Calculated properties

According to rev-vdW-DF2 on r²SCAN+rVV10 geometries, the reaction Si-N + HBr → Si-Br + H-N of one molecule with one Si-N bond in amorphous SiOCN with 11 at.% H (Si40O40N18C10H14 model) (at one 1.69 Å bond picked for a low transition state, with the attacked Si bonded to 2 O and 2 N, and the leaving N to 1 H and 2 Si at angles of 117° and 135° to the bond) (remark: the same calculation in r2SCAN+rVV10 missed its lab check on reaction energies; the glass is a bond-switching model; the attacked bond doesn't fully break) has an energy change on reaction, starting from the free gas and the gas-free glass (negative when favoured) of -0.35 eV. According to optB88-vdW//rev-vdW-DF2, the reaction Ru(EtCp)2* → Ru(cyclo[C(CHCH3)CHCHCHCH])(EtCp)* + H* on Al-terminated RuAl(100) precovered with 13.6 H per nm² (1.61 nm² cell) (remark: the same calculation in rev-vdW-DF2 missed its lab check on clean surfaces' barriers) has an activation energy from the adsorbed reactant of 1.02 eV. At the DFT-r2SCAN level, an In atom (bonded to 5 O; 3.12 Å from the defect) at an O vacancy (charge +2; the missing O was bonded to 2 In, 1 Ga and 1 Zn; nearest metals Ga at 2.1 Å, In at 2.3 Å, Zn at 2.6 Å, In at 3.1 Å and Zn at 3.3 Å) in amorphous phase of In-Ga-Zn-O with 1:2:1 cation stoichiometry (remark: not checked against measurements; a learned potential made the glass; without the cell's charged background, about 0.2 eV higher per unit of positive charge; with the core hole its sign may differ) shows an initial-state chemical shift of the In 1s binding energy from its mean in the defect-free film of 0.43 eV and a ΔE_B(In 1s, initial state) with respect to the same site in the defect-free cell of 0.41 eV. At the transition-state theory with Eckart tunneling on PBE0-D3(BJ)//ωB97X-D3(BJ) level, the gas-phase reaction PtF6 + CH3SH → Pt(CH3S)F5 + HF (remark: the same calculation in ωB97M-V missed its lab check on rates; in ωB97M-V at 300 °C it's limited by collisions, so only an upper bound; one step's saddle wasn't found in DFT; overstated, as the saddle lies below the reactants; strong spin-orbit coupling is left out) shows a log₁₀ of the second-order rate constant (cm³ molecule⁻¹ s⁻¹) in the infinite-pressure limit at 100 °C of -9.5, a log₁₀ of the second-order rate constant (cm³ molecule⁻¹ s⁻¹) in the infinite-pressure limit at 200 °C of -9.4, a log₁₀ of the second-order rate constant (cm³ molecule⁻¹ s⁻¹) in the infinite-pressure limit at 300 °C of -9.4 and a log₁₀ of the second-order rate constant (cm³ molecule⁻¹ s⁻¹) in the infinite-pressure limit at 400 °C of -9.3. According to RPBE on rescaled r²SCAN geometries, a freestanding 1.13 nm (112) film of tetragonal NbAs [I4_1md, no. 109] (10 atomic layers, unlike faces with the top one Nb-terminated, with 3.2 O atoms/nm² adsorbed in an ordered layer on the top face) (remark: this method missed its lab check on elements' work functions) has an average work function of the top and bottom surfaces of 4.39 eV. At the DFT-HSE06 level, the boron–fluorine complex (B_Ga–F_N) in GaN (charge +1, spin 1/2, about C1 symmetry, nucleus: N with 4 Ga at 1.93 to 1.96 Å, 1.96 Å from the atom with the most spin) (remark: this charge is never the stable one) shows an isotropic part of the nitrogen-14 hyperfine tensor of 39.7 MHz, a dipolar hyperfine coupling T of ¹⁴N (A∥ = A_iso + 2T) of 3.17 MHz, an e²Qq/h (¹⁴N) of 0.41 MHz, a quadrupolar asymmetry parameter η_Q of 0.73, an atomic spin population (Voronoi partitioning) of 0.075 electrons and a s-orbital spin population in the atom's PAW sphere of 0.013 electrons. At the r²SCAN+rVV10 on r²SCAN geometries level, the recoil ejection of TiCl from the surface of (100) surface of TiN, initially bare, with 8.4 chlorine atoms added per square nanometer (kick along the outward normal to the group TiCl as a whole, which has 5 Ti-N bonds to the surface and whose Ti lies 2.21 Å below the highest atom, 0.71 nm² cell at 0 K) (remark: not checked against measurements) shows an energy to remove a neutral TiCl fragment to infinity without any relaxation of 8.42 eV. At the DFT-r2SCAN level, the aluminum–indium complex (Al_Ga–In_Ga) in beta-Ga2O3 (charge 0, on the Ga site with 6 O at 1.94 to 2.07 Å) (remark: such values missed their lab check) shows an initial-state ΔBE(O 1s) vs. defect-free crystal (single atom at r = 3.2 Å from defect center) of -0.19 eV, an initial-state ΔBE(O 1s) vs. defect-free crystal (single atom at r = 3.3 Å from defect center) of -0.09 eV, an O 1s binding-energy shift from the defect-free crystal in the initial-state approximation (average of 2 atoms 3.5 Å from the defect center) of -0.06 eV and an initial-state ΔBE(O 1s) vs. defect-free crystal (single atom at r = 3.7 Å from defect center) of 0.14 eV. According to PBEsol on HSE06 geometries, the aluminum–nitrogen complex (Al_Hf–N_O) in polar orthorhombic HfO2 [Pca2_1, no. 29] (charge -1, spin 1/2, on the O site with 3 Hf at a mean 2.10 Å, about C1 symmetry, nucleus: Hf with 6 O at 2.02 to 2.31 Å and 1 N at 2.22 Å, 2.22 Å from the atom with the most spin, mean of 2 alike) (remark: the electron may be partly the host's own) has an atomic spin population (Voronoi partitioning) of -0.003 electrons. At the DFT-r2SCAN level, α-In2Se3-type In2SeTe2 QL, atomic order Se-In-Te-In-Te (bottom first) (the polar form is the one with its fourfold metal below, in a form with sixfold metals and the middle anion off-centre, on the polar form's lattice) (remark: not checked against measurements; rough, as the gap is nearly or fully closed) shows a ΔE relative to the polar phase of 37.75 meV per 5-atom cell. At the r²SCAN on HSE06 geometries level, B on Al's site next to Hf on Al's site in wurtzite AlN [P63mc] (charge 0, spin 1/2, about C1 symmetry, nucleus: Hf with 5 N at 2.06 to 2.82 Å, part of the defect and with the most spin) shows an atomic spin population (Voronoi partitioning) of 0.387 electrons. At the optB88-vdW//rev-vdW-DF2 level, H2 on acac-precovered Ir(111) (3.1 acac/nm²) (1.61 nm² cell, acac: acetylacetonate) (remark: the layer has a lower arrangement that the search missed; the search may have missed a lower arrangement of the layer; a rough estimate, and no saddle) shows a penetration barrier through the adlayer, relative to the gas-phase molecule of 0.14 eV. According to B3LYP-D4/C-PCM, the first intermediate of Si-Ge bond rupture in Si(OH)3-Ge(GeH3)3 (cluster representation of SiGe) by F⁻ in water (3 further explicit waters, etchant at 1 mol/L, associative path; at this point: adduct) has a Si–Ge_LG distance (LG: leaving group) of 2.555 Å, a Si–F distance to the incoming group of 1.725 Å and a new bond–leaving group bond angle of 177 °. According to PBEsol on HSE06 geometries, the boron–phosphorus complex (B_Si–P_Si) in hafnon (HfSiO4) (charge +1, spin 1/2, about Cs symmetry, nucleus: O with 1 B at 1.62 Å and 2 Hf at 2.32 to 2.36 Å, with the most spin) has an isotropic hyperfine interaction with the oxygen-17 nucleus of -24.1 MHz, a ¹⁷O dipolar hyperfine coupling T (A∥ = a_iso + 2T) of -86.6 MHz, a ¹⁷O quadrupolar coupling constant C_Q of -7.48 MHz and an atomic spin population (Voronoi partitioning) of 0.589 electrons. At the DFT-r2SCAN level, a freestanding 1.26 nm (001) film of orthorhombic IrSi [Pnma, no. 62] (16 atomic layers, both faces Si-terminated and cut 0.89 Å above the next Ir layer, 300 K, current along [010]) (remark: not checked against measurements) shows a Sharvin conductance per unit width of 10.8 G₀/nm, a ballistic electrical conductance divided by cross-section area of 0.667 ×10¹⁵ S/m², a ratio of ballistic conductance per cross-sectional area to that of the bulk of 0.980 and a fraction of bulk conductivity at the same constant scattering time of 0.803. According to TASK on r²SCAN geometries, heavily titanium-doped GaN (P63mc, 6.25% of the gallium replaced, 2.7×10²¹ dopant atoms/cm³) (periodic array of neutral dopants, at the undoped r2SCAN lattice, site symmetry m, no spin-orbit coupling) (remark: not checked against measurements; another form is close in energy, and other methods may prefer it; dopant states pin the Fermi level, so the carrier count is an estimate) has a mean energy of the second-lowest majority-spin titanium d level in the conduction band above the valence band maximum of 4.15 eV, a minimum energy of the second-lowest majority-spin Ti d band within the conduction band, measured from the valence-band edge of 3.88 eV, a top of the second-lowest majority-spin Ti d-derived conduction-band level, measured from the valence band maximum of 4.32 eV, a filling of the second majority-spin Ti d level counted up from the lowest, in the conduction band of 0.0 % and a Ti weight of the second-lowest majority-spin Ti d level in the CB of 82 %. According to DFT-r2SCAN, the magnesium–tungsten complex (Mg_Hf–W_Hf) in ordered Hf0.5Zr0.5O2 [Pc, no. 7] (polar orthorhombic phase, Hf and Zr in alternate (001) planes, charge 0) (remark: such values missed their lab check) has an initial-state ΔBE(O 1s) vs. defect-free crystal (single atom at r = 0.9 Å from defect center) of 1.41 eV, an initial-state ΔBE(O 1s) vs. defect-free crystal (single atom at r = 2.0 Å from defect center) of -0.35 eV, an initial-state ΔBE(O 1s) vs. defect-free crystal (single atom at r = 2.4 Å from defect center) of -0.45 eV, an initial-state ΔBE(O 1s) vs. defect-free crystal (single atom at r = 2.5 Å from defect center) of 0.71 eV, an initial-state O 1s core-level binding-energy shift relative to the perfect crystal (single atom 2.6 Å from the defect center, lower value of the 2 inequivalent sites at that distance) of 0.21 eV and an initial-state O 1s core-level binding energy shift relative to the pristine crystal for an atom 2.6 Å from the defect center (higher value of 2 inequivalent site types at that distance) of 0.72 eV. At the DFT-r2SCAN level, carbon at the lanthanum position in A-type La2O3 (net spin 0 μB at charge +1 and 1 μB at charge 0) (remark: one charge is never the lowest (negative U); from an extrapolated curve; such barriers missed their lab check, and real ones can be far lower) shows a ΔE_b for electron capture, q = +1 (classical, from potential energy curves along the configuration coordinate) of 0.12 eV and a Marcus barrier for electron capture in charge state +1 of 0.12 eV. At the rev-vdW-DF2 level, the band of the antisymmetric N-H stretch of NH2 bonded to Si (one mode per cell) at the reacting site after the step N-H* + HfI4 → N-HfI3* + HI on β-Si3N4(0001) functionalized with NH2 at 6.0/nm² and NH at 6.0/nm² (1.5 nm² cell) (remark: the product may have lower forms) shows a mean bond length ⟨r⟩ of the stretching bonds of 1.021 Å. At the G0W0@ωB97X-D3(BJ)//ωB97X-D3(BJ) level, gaseous PH2Br (name: bromophosphine) shows an electron binding energy of occupied level 1, numbered downward from the highest with degenerate levels taken together of 10.0 eV, an electron binding energy of occupied level 2, numbered downward from the highest with degenerate levels taken together of 10.9 eV, an electron binding energy of occupied level 3, numbered downward from the highest with degenerate levels taken together of 12.0 eV, an electron binding energy of occupied level 4, numbered downward from the highest with degenerate levels taken together of 13.6 eV and an electron binding energy of occupied level 5, numbered downward from the highest with degenerate levels taken together of 14.5 eV. According to r²SCAN-D4//ωB97X-D3(BJ), the gas-phase oxidative addition Ir(Me-amd)(CO)2 + HI → IrH(Me-amd)I(CO)2 (Me-amd: N,N'-dimethylacetamidinate) (remark: the same calculation in ωB97M-V missed its lab check on activation energies) has an enthalpy of activation at 298 K (singlet pathway, from separated reactants) of -27.5 kJ mol⁻¹. At the r²SCAN+rVV10 level, the band of the symmetric Si-Cl stretch of Cl bonded to Si (mixed with the Si-Si stretch of Si bonded to three Cl and Si; motion of the slab's own bonds; one mode per cell) at the reacting site after the step SiCl2(g) + Cl* → SiCl3* (at a surface Si atom) on Si(001)-(2×1):Cl surface (2.4 nm² cell) (remark: not checked against measurements; the product may have lower forms; less sure, as it couples to atoms that were held) shows an IR intensity per cell from the dynamic dipole normal to the surface of 2.7 km/mol. At the DFT-r2SCAN level, an In atom (bonded to 6 O at 2.08 to 2.47 Å) in amorphous phase of In-Ga-Zn-O with 2:3:1 cation stoichiometry (defect-free, quenched sample 3) (remark: such values missed their lab check, which had only other elements; a learned potential made the glass) shows a ¹¹⁵In quadrupolar coupling constant C_Q of -86 MHz and a η_Q of 0.89. According to r²SCAN+rVV10, bismuth at the arsenic position in cubic ordered In0.75Al0.25As [P-43m, no. 215] (an ordered alloy) has a Q_Bader(Bi), q = 0 of -0.79 e. According to RPBE, Al3Sc [Pm-3m] (L12 structure, under a constant hydrostatic pressure of 8 GPa, in shear on (111) along [11-2], other stresses relaxed, stress and strain counted from the hydrostatic state) (remark: not checked against measurements) has an ideal shear strength τ_max (first peak of true stress vs. strain) of 7.80 GPa and an engineering shear strain γ at the ideal shear strength of 19.6 %. According to HISS, antimony at the zinc position in ZnTe (net spin 1 μB at charge +2 and 0 μB at charge +1) (remark: this method missed its lab check) has a transition level ε(+1/+2) measured from the VBM of 0.28 eV and a transition level ε(+1/+2) measured down from the CBM of 2.35 eV. At the DFT-HSE06 level, substitutional Al on an Ga site near the amorphous Al2O3/amorphous InGaZnO4 interface (1.1 Å into the amorphous InGaZnO4 from interface 1, at a site bonded to 4 O) (remark: one site in one model; the glass itself may hold the carrier; this method missed its lab check; includes rebonding) shows an ε_vert(+1→0) − E_VBM(a-InGaZnO4) of 2.56 eV, a reorganization energy in the final charge state, q = +1 → 0 of 1.58 eV and a mass-weighted displacement ΔQ between charge states +1 and 0 of 6.8 amu^½ Å. According to transition-state theory with Eckart tunneling on ωB97M-V//ωB97X-D3(BJ), the gas-phase protolysis MoH2(EtCp)2 + HI → MoH(EtCp)2I + H2 (remark: this method missed its lab check on rates) has a log10 P_rxn (per collision, T = 100 °C, high-pressure limit) of -14.2, a log10 P_rxn (per collision, T = 200 °C, high-pressure limit) of -12.1, a log10 P_rxn (per collision, T = 300 °C, high-pressure limit) of -10.6 and a log10 P_rxn (per collision, T = 400 °C, high-pressure limit) of -9.6. According to BEEF-vdW on rev-vdW-DF2 geometries, an ordered monolayer of the carboxylic acid C12H24O2 (R-COOH → RCOO* + ½ H2, R = undecyl) on bare Al(111) (4.15 molecules per nm², 2 per cell) (remark: not checked against measurements; a thicker slab binds a little more weakly) has a ΔE_rxn per molecule (vs uncoated surface + gas, negative if favourable) of -2.34 eV. According to transition-state theory on PBEsol, a single W adatom on the Cu_0.75Co_0.25 top layer of Cu(111) (remark: not checked against measurements; the adatom is metastable, as it's lower once it enters or rearranges the surface; the added element's arrangement is assumed; the prefactor is assumed, and may be tenfold off) has an exchange rate per path with a surface atom at 25 °C of 4.7e-05 s⁻¹, an exchange rate per path with a surface atom at 100 °C of 0.16 s⁻¹, an exchange rate per path with a surface atom at 250 °C of 1900 s⁻¹ and an exchange rate per path with a surface atom at 400 °C of 370000 s⁻¹. According to RPBE on r²SCAN geometries, bismuth diffusion by exchange with a vacancy in hexagonal Ti5Si3 [P6_3/mcm, no. 193] (on Ti's site, paired with a vacancy of Ti) (remark: not checked against measurements; activation energies built on it missed their lab check) has a migration barrier E_m (∥ [001]) of 2.29 eV, an upper bound on the migration barrier for three-dimensional diffusion of 3.39 eV and a highest saddle-point energy for solute jumps, relative to the most stable solute–vacancy pair of 2.29 eV. According to r²SCAN+rVV10, Sr-doped monoclinic HfO2 (P21/c) with 3.12% of cation sites doped, charge-compensating O vacancies on 1.56% of O sites and uncompensated O vacancies on a further 1.56% (stress-free, one quasi-random Hf31SrO62 cell) has a ⟨Z*⟩ of Sr of 2.38 e, a ⟨Z*⟩ of Hf of 5.07 e and a ⟨Z*⟩ of O of -2.58 e.